Computed values

gas-phase reaction GeH4 + NH3 → GeH3(NH2) + H2 | PBE0-D3(BJ) (remark: not checked against measurements; the barrier from the reactants' complex may be much higher) | enthalpy of activation at 298 K (one step, relative to separated reactants): 197.5 kJ mol⁻¹ | activation entropy at 298 K and 1 bar for a single step, relative to separated reactants: -125 J/(mol K)
gas-phase reaction between RhH(CO)4 and atomic H yielding Rh(CO)4 and H2 by abstraction | ωB97M-V//ωB97X-D3(BJ) (remark: this method missed its lab check on activation energies) | enthalpy barrier at 298 K with respect to the free reactants on the doublet potential energy surface: 2.7 kJ mol⁻¹